Simulation summary

Rh on Ti's site in amorphous Ti42C17N41, mean over sites
functional: RPBE on r2SCAN geometries
remark: not checked against measurements; a learned potential made the glass; sites were chosen for an easy hop of the host's atom
binding energy with an adjacent titanium vacancy, positive when binding is favorable: -0.01 eV
migration energy for exchange with a neighbouring Ti vacancy: 1.00 eV
vacancy-assisted diffusion activation energy measured from the Ti self-diffusion value (difference of migration barriers, less the binding to the vacancy): -0.23 eV

glassy SiO_x at x = 1.75 (Si40O70 structural model), reaction Si-O + H2O → Si-OH + H-O of one molecule with one Si-O bond, TS for attack on Si with 4 O ligands, at one bond of length 1.63 Å selected for a low transition state, leaving O attached to 2 Si at 137° relative to the bond
functional: r2SCAN+rVV10
remark: the glass is a bond-switching model
partial charge of the attacked silicon from Bader analysis: 3.27 e
leaving O Bader charge: -1.54 e
QTAIM charge of the molecule's O atom: -1.39 e
Bader charge on the transferred H atom: 0.66 e

hydroxylated monoclinic HfO2(-111), with 2.3 terminal OH and 2.3 bridging OH per nm², band of the torsion of OH bonded to Hf (mixed with the Hf-O stretch of OH bonded to Hf; one mode per cell) at the reacting site before the step OH* + EtSH → SEt* + H2O, 1.3 nm² cell
functional: DFT-PBEsol
remark: not checked against measurements; rough, from few k-points
integrated IR absorption intensity per cell, summed over both in-plane polarisations: 41 km/mol

entrance-channel complex of the gas-phase Al(CH3)2Cl + Zn(C2H5)2 → Al(C2H5)(CH3)Cl + Zn(C2H5)(CH3) exchange reaction, spin multiplicity 1
functional: PW6B95-D3(BJ)//ωB97X-D3(BJ)
remark: not checked against measurements
relative enthalpy at 298 K (vs. separated reactants): -66.5 kJ/mol

(CH3)3CNH2(ads) → (CH3)3CNH(ads) + H(ads) on TiN(100) with mixed N/Ti termination
functional: harmonic transition-state theory on optB88-vdW//rev-vdW-DF2
remark: the same calculation in rev-vdW-DF2 missed its lab check on barriers
log10 of the forward rate constant in s⁻¹ at 200 °C: 2.6
log10 of the forward rate constant in s⁻¹ at 300 °C: 4.3
log10 of the forward rate constant in s⁻¹ at 400 °C: 5.5
log10 of the reverse rate constant in s⁻¹ at 300 °C, per site at unit coverages: 7.6
base-10 logarithm of the reactive sticking coefficient at 300 °C: -3.0

bare (10-10) face of GaN, C atom (in C4H12NSi; bonded to 3 H and N; one of 2 alike) of reacted SiMe3(NMe2) (split into C4H12NSi (on Ga and N) and CH3 (on Ga)), at a coverage of 1.01/nm²
functional: r2SCAN ΔSCF on r2SCAN+rVV10 geometries
remark: not checked against measurements; other products may be lower
C 1s BE shift referenced to C attached to 3 H and one N in TMSDMA vapor: 0.11 eV
initial-state C 1s CLS (ref.: C bonded to 3 H and N in gas-phase DMATMS): 1.61 eV
final-state contribution to the C 1s core-level shift relative to C bonded to 3 H and N in gas-phase SiMe3(NMe2): -1.50 eV

amorphous SiO2 film surface with an areal OH density of 4.1/nm², reaction O-[C3H9Si]* + Si2Cl6 → O-Si(SiCl3)Cl2* + [C3H9Si]Cl at a full inhibitor layer of (dimethylamino)trimethylsilane (bound by SiMe3(NMe2) + H* → SiC3H9* + C2H7N; 2.8 per nm²), A = 1.45 nm², P = 10 Pa
functional: transition-state theory on ωB97M-V//r2SCAN+rVV10
remark: not checked against measurements; an unconfirmed saddle; one patch of a glass that a learned potential made; the slab has a lower form; with estimated vibrations
log10(r_net / s⁻¹) per site at 250 °C, competing reactions neglected: -15.4
log10(r_net / s⁻¹) per site at 400 °C, competing reactions neglected: -12.3
log10(r_net / s⁻¹) per site at 550 °C, competing reactions neglected: -10.4

N solute at the bcc Mo Σ3 (110) twist boundary, interstitial impurity, 4.75 impurity atoms per nm²
functional: PBEsol + Landauer transport
remark: the same calculation in r2SCAN missed its lab check on pure metals' clean boundaries; may not be converged
solute-induced increase in specific grain boundary resistance: 0.149 fΩ m²
area-normalized resistance: 0.890 fΩ m²
R̄: 51.6 %
G/A (Landauer): 0.5797 ×10¹⁵ S/m²

am-Al2O3 with a surface OH concentration of 7.2 per nm², Cl atom (bonded to Sn; Cl-Sn 2.34 Å; one of 2 alike) of intact adsorbed SnCl4, at a coverage of 0.90/nm²
functional: HSE06 ΔSCF on r2SCAN+rVV10 geometries
remark: not checked against measurements; one small patch, and a learned potential made the glass; the surface is metastable, as it has a lower form
Cl 2p3/2 binding energy shift relative to Cl bonded to Sn in gas-phase SnCl4: -2.84 eV

HCO(a) → CO(a) + H(a) on the Si-terminated (10-12) face of NbSi2
functional: harmonic transition-state theory on r2SCAN+rVV10//rev-vdW-DF2
remark: the same calculation in rev-vdW-DF2 missed its lab check on barriers; the surface itself rearranges
log10 of the forward rate constant in s⁻¹ at 200 °C: 1.9
log10 of the forward rate constant in s⁻¹ at 300 °C: 3.9
log10 of the forward rate constant in s⁻¹ at 400 °C: 5.4
log10 of the reverse rate constant in s⁻¹ at 300 °C, per site at unit coverages: -0.2

substitutional hydrogen on an oxygen site, H_O, in amorphous indium gallium zinc oxide (In:Ga:Zn = 3:1:2)
functional: HSE06 (relaxed in HSE06)
remark: a learned potential made the glass; not checked against measurements; leaves out levels buried in the valence band; some of its traps are shallow in r2SCAN, and may ionise in a larger cell
standard deviation among sites of the filled Kohn-Sham defect level, charge state -1: 0.32 eV

one fluorine atom incorporated on the titanium sublattice of TiSi at 5.1 Å below the Si/Ti-terminated (210) face, axes b < c < a, F relaxes off the site
functional: rev-vdW-DF2
height of F relative to the top atomic plane of the clean surface: -4.19 Å
distance of F from the ideal lattice position: 1.68 Å
F–Ti NN distance: 2.13 Å
F–Si NN distance: 2.37 Å
atoms-in-molecules (AIM) charge of fluorine: -0.84 e
maximum host-atom displacement: 0.22 Å

gaseous CoCp, name: (cyclopentadienyl)cobalt
functional: r2SCAN-D4//ωB97X-D3(BJ)
remark: not checked against measurements
vertical electron affinity: 0.95 eV

cleavage of fluorine from surface-bound SiCl3F, with SiCl3 and F both staying adsorbed, on C54-TiSi2(111) terminated by silicon
functional: rev-vdW-DF2
remark: not checked against measurements
surface reaction energy ΔE, each adsorbate in its own cell: -0.38 eV

adsorbed TiBr4 + adsorbed Al → adsorbed TiBr3 + adsorbed AlBr on Al-terminated Al3Ti(110)
functional: harmonic transition-state theory on rev-vdW-DF2
remark: this method missed its lab check on barriers; the program warned about an electronic state
log10 of the forward rate constant in s⁻¹ at 200 °C, per site at unit coverages: 7.3
log10 of the forward rate constant in s⁻¹ at 300 °C, per site at unit coverages: 8.3
log10 of the forward rate constant in s⁻¹ at 400 °C, per site at unit coverages: 9.1
log10 of the reverse rate constant in s⁻¹ at 300 °C, per site at unit coverages: 7.3

gaseous SnCl4(NHMe2)
functional: PBE0-D3(BJ)
Sn-Cl bond length (central atom to ligand): 2.338 Å
Sn-N bond length (central atom to ligand): 2.351 Å
IAO charge on the central Sn: 1.28 e
Q_Bader of the central Sn: 2.11 e

Si, defect pair of a substitutional Sb impurity and a single vacancy, charge 0, spin 1/2, about Cs symmetry, nucleus: Si with 4 Si at 2.34 to 2.38 Å, 5.92 Å from the atom with the most spin, mean of 2 alike
functional: PBEsol on HSE06 geometries
remark: the ground state is unsure
Voronoi spin population of the atom: 0.019 electrons

amorphous Ta2O5 film surface with an areal OH density of 4.7/nm², reaction O-H* + MoO2(acac)2 → O-MoO(OH)(acac)2* (MoO2(acac)2 = bis(acetylacetonato)dioxomolybdenum), slab cell with a surface area of 1.27 nm²
functional: optB88-vdW//r2SCAN+rVV10
remark: not checked against measurements; one patch of a glass that a learned potential made; the slab has a lower form
final-state energy with products adsorbed, relative to reactants at infinite separation: -1.05 eV

amorphous In-Ga-Zn oxide (In:Ga:Zn = 3:2:1), O atom (bonded to 2 In and 1 Ga at 1.82 to 2.14 Å), defect-free, quenched sample 1
functional: r2SCAN with semicore states
remark: such values missed their lab check; a learned potential made the glass
electric quadrupole coupling constant C_Q of the O-17 nucleus: 5.10 MHz

amorphous In-Ga-O with In:Ga = 1:1, O atom (bonded to 2 In and 2 Ga; 2.73 Å from the defect) at an O vacancy (charge +2; the missing O was bonded to 1 In and 2 Ga; nearest metals Ga at 2.3 Å, Ga at 2.3 Å, Ga at 2.6 Å, Ga at 2.8 Å and In at 3.1 Å)
functional: HSE06 on r2SCAN geometries
remark: such values missed their lab check; a learned potential made the glass
electric quadrupole coupling constant C_Q of the O-17 nucleus: 3.76 MHz

Ti + F⁺ dissociation channel of gas-phase TiF⁺
functional: ωB97M-V//ωB97X-D3(BJ)
remark: not checked against measurements; a ground state's spin is unsure
ΔE_diss(0 K): 16.35 eV

Pt(111) without adsorbates, one impact of a neutral 6.8 eV Xe atom, 30° off-normal incidence, aimed along a line 1.76 Å from one top-layer Pt atom and 1.02 Å from another, substrate temperature 0 K, depths relative to the highest substrate atom, negative above it
functional: r2SCAN molecular dynamics
remark: one trajectory, not a mean
change in potential energy ΔU at t = 1.3 fs: -0.06 eV
change in potential energy ΔU at t = 24 fs: -0.11 eV
change in potential energy ΔU at t = 44.4 fs: -0.13 eV
change in potential energy ΔU at t = 64.9 fs: 0.12 eV
change in potential energy ΔU at t = 86.5 fs: 1.73 eV
change in potential energy ΔU at t = 96.5 fs: 2.55 eV

amorphous 2:1:1 indium-gallium-zinc oxide, O atom (bonded to 1 In, 1 Ga and 1 Zn; 3.32 Å from the defect) at interstitial H (charge -1; as a hydroxyl; nearest metals Ga at 2.4 Å, In at 2.7 Å, In at 2.9 Å, Zn at 2.9 Å and In at 3.1 Å)
functional: DFT-r2SCAN
remark: such values missed their lab check; a learned potential made the glass; the structure isn't a minimum in HSE06; it may ionize in a larger cell; metals trap two of the electrons, and in HSE06 such forms are almost never as stable as charge +1; includes a lasting rearrangement of the glass
electric quadrupole coupling constant C_Q of the O-17 nucleus: 5.48 MHz
electric field gradient asymmetry parameter: 0.29

a 6-layer stack of InSe in AbbA BccB CaaC AbbA BccB CaaC stacking, sites lettered from the bottom, anions in capitals
functional: r2SCAN+rVV10
remark: not checked against measurements
site-averaged electrostatic potential difference φ_2 − φ_1 (layers indexed bottom to top): 13.0 mV
interlayer electron transfer from layer 1 up to layer 2: 0.19 ×10¹² cm⁻²
site-averaged electrostatic potential difference φ_3 − φ_2 (layers indexed bottom to top): 0.4 mV
interlayer electron transfer from layer 2 up to layer 3: 0.27 ×10¹² cm⁻²
site-averaged electrostatic potential difference φ_4 − φ_3 (layers indexed bottom to top): -0.3 mV
interlayer electron transfer from layer 3 up to layer 4: 0.28 ×10¹² cm⁻²